Calculated properties

orthorhombic IrPTe (Pbca), N<sub>P</sub> defect, defect formation energy minimized over growth conditions; r2SCAN with HSE06 band edges; formation energy with Fermi level at valence band top (charge 0): 3.33 eV; formation energy with Fermi level at valence band top (charge -1): 4.99 eV; formation energy with Fermi level at valence band top (charge -2): 6.81 eV
HfO2 (P42/nmc), Sc on Hf's site; HSE06; transition level above valence band (+1/-1): 1.48 eV; transition level below conduction band (+1/-1): 4.89 eV
Ba3Nb2O2(PO4)4 (P-1), K on Ba's site, site 2i at 0.51 0.77 0.41; r2SCAN with HSE06 band edges (remark: further charges may be stable); transition level above valence band (0/-1): 1.58 eV; transition level below conduction band (0/-1): 3.32 eV
Co2Si3 (P-4c2), (100) surface, ending in Si over 2 Co and, on the other side, ending in Si over Si and 2 Co; r2SCAN; mean surface energy: 1.39 J/m²; mean tensile surface stress averaged over directions: 3.5 N/m
monoclinic zirconium molybdenum oxide (ZrMo<sub>2</sub>O<sub>8</sub>) (C2/m), Nb<sub>Mo</sub> defect; r2SCAN+rVV10 with HSE06 band edges; unpaired electrons (charge +3): 0.00; unpaired electrons (charge +2): 1; unpaired electrons (charge +1): 0.00; unpaired electrons (charge -1): 0.00
orthorhombic copper indium hafnium sulfide (CuInHfS<sub>4</sub>) (Imma), Sn<sub>In</sub> defect, defect formation energy minimized over growth conditions; r2SCAN with HSE06 band edges; formation energy with Fermi level in mid gap: -0.24 eV
monoclinic Ga<sub>2</sub>O<sub>3</sub>, F<sub>O</sub>-Mg<sub>Ga</sub>; HSE06; binding energy (positive if they attract) (F_O(+1) + Mg_Ga(0) → F_O–Mg_Ga(+1)): 0.44 eV; binding energy (positive if they attract) (F_O(+1) + Mg_Ga(-1) → F_O–Mg_Ga(0)): 0.75 eV
Cd3BeTe4 (I-42m), F on Te's site, in the growth that favours it most; r2SCAN+rVV10 with HSE06 band edges; formation energy with Fermi level in mid gap: 2.20 eV
2H-WS2 (P63/mmc), C on S's site next to C on S's site; HSE06; net spin moment (charge 0): 0 μB; net spin moment (charge -1): 1 μB; net spin moment (charge -2): 0 μB
monoclinic Bi<sub>3</sub>PS<sub>3</sub> (100) surface (P2<sub>1</sub>/m), terminated by S over Bi, from the bulk band edges; r2SCAN+rVV10; electron affinity: 4.59 eV
tetragonal niobium iridium gallium antimonide (Nb<sub>2</sub>Ir<sub>2</sub>GaSb) (I-42d), Se<sub>Sb</sub> defect, defect formation energy minimized over growth conditions; r2SCAN with HSE06 band edges (remark: further charges may be stable); formation energy with Fermi level at valence band top (charge +1): 0.60 eV; formation energy with Fermi level at valence band top (charge 0): 1.57 eV
garnet Y<sub>3</sub>Al<sub>5</sub>O<sub>12</sub>, interstitial Co (Co<sub>i</sub>) diffusion, neutral, unpaired electrons: 1; CCSD(T) embedded in RPA+ (remark: The program warned of embedding_open_shell_cut; this method missed its lab check); migration barrier (in all three dimensions): 0.29 eV
monoclinic PSe (001) surface (P2<sub>1</sub>/c), terminated by P over Se; r2SCAN+rVV10; calculated gap at face: 2.30 eV
orthorhombic intermetallic Ba<sub>5</sub>Mg<sub>2</sub> (Ibam); r2SCAN; formation energy: -0.01 eV/atom
rhombohedral intermetallic Ru<sub>2</sub>Pt<sub>3</sub> (10-11) surface (R-3m), terminated by half a plane of Pt over Ru, Pt and Pt; r2SCAN; work function: 5.11 eV
SiS (Cmc21), neutral S vacancy, S-rich; r2SCAN+rVV10; formation energy: 2.33 eV